Simulation summary

Calculations on LiZnAl2 [P4/mmm] with GGA-PBEsol yield a density of 3.45 g/cm³ and a states at Fermi level of 0.29 per eV per atom.
Calculations on WO3 [P6_3cm, no. 185] with r2SCAN, of the electrons alone, at long wavelengths yield a refractive index of 2.178 and a birefringence of 0.060. Experiment gives WO3 (P21/c) a refractive index of 2.5 (single crystal, 298 K, mean of principal indices, modified Chaulnes method) and a size of the birefringence of 0.42 (single crystal, 298 K, maximum birefringence, modified Chaulnes method).
Calculations on Pd2CaNaH4 [P4/mmm, no. 123] with r²SCAN yield a resistivity at 300 K of a square wire 8 nm wide in r2SCAN of 9.2 μΩ cm.
Calculations on GeF3 [R-3] with r2SCAN, an upper bound yield a depth of the polar well of 0.0 meV per atom and a barrier to reversing the polarisation of 0.0 meV per atom.
Calculations on Li2Zn3O4 [Pmm2] with HSE yield a formation energy of -1.61 eV per atom.
With an independent-particle absorption spectrum (r2SCAN+D4, shifted to HSE06's gap), we obtain for UO2Br2 [Cmmm, no. 65] an electronic permittivity by independent particles of 3.63, a long-wave birefringence by independent particles of 0.172, a long-wave refractive index by independent particles of 1.91, a Abbe number of 15.0 and a calculated height of the onset of absorption above the band gap of 0.25 eV.
Calculations on Sn2LiSe3 [Immm, no. 71] with linear response in r2SCAN yield an electron-phonon coupling λ of 1.32.
Calculations on PbCa [P4/mmm, no. 123] with r²SCAN yield a width of the hyperbolic range of photon energy of 0.06 eV, a chroma C* of 28, a lightness L* of 83, a redness a* of 2, a yellowness b* of 27 and a least plasma energy over polarisations of 3.31 eV.
With r2SCAN+rVV10, we obtain for Si9Sb [I-4m2, no. 119] a width of the hyperbolic range of photon energy of 0.00 eV, a chroma C* of 14, a lightness L* of 67, a redness a* of -4, a yellowness b* of -14 and a least plasma energy over polarisations of 2.25 eV.
With r2SCAN+rVV10, we obtain for Ag3PO4 [Pmn2_1, no. 31] a formation energy of -1.23 eV per atom. In the lab, Ag3PO4 (cubic, P-43n) shows a formation enthalpy of -990 kJ/mol (298 K).
Calculations on Hg2O [P21/m] (temperature: 600) with scattering in proportion to the density of states in r2SCAN with spin-orbit coupling yield a Seebeck coefficient without doping at 600 K, with scattering in proportion to the density of states of -109 μV/K.
With HSE, we obtain for GaSbO4 [P-42_1m, no. 113] a calculated least direct gap of 3.12 eV, a density of 6.59 g/cm³ and an energy above competing phases of -101 meV/atom. In experiments on GaSbO4 (tetragonal, P42/mnm), the density is 6.57 g/cm³.